| formula | symmetry | theory | cell volume per atom [Å³/atom] |
|---|---|---|---|
| PtCu4 | I4/m | PBEsol | 12 |